Simulation summary

Compound	Space group	Method	Remark	Magnetic moment [μB per atom]
BaSr2Pb2Sn4	C2/m	r2SCAN+rVV10	-	0.00
Mg15Mo4O21	C2/m	r2SCAN+U	-	0.00
Cd7CoCr22S40	Cm	DFT-r2SCAN	-	0.93
Bi4IrO9	R3	DFT-r2SCAN	the magnetic order is undecided	0.00
magnesium indium selenide	I-4	DFT-HSE06	-	0.00
Cu2CdMnIn2O6	Pm	r2SCAN+U	-	0.00
cuprostibite (dicopper antimonide)	-	r2SCAN+rVV10	-	0.00
Li2Be2MnAl2O7	P3m1	r2SCAN+U	-	0.00
HfPt4Al	I4/mmm	DFT-r2SCAN	-	0.00
Zr3Nb4N8	Cm	DFT-r2SCAN	-	0.00
Ru2AgP3	Pmn21	r2SCAN+rVV10	the magnetic order is undecided	0.00
La2Mo2Te5	C2/m	r2SCAN+rVV10	-	0.00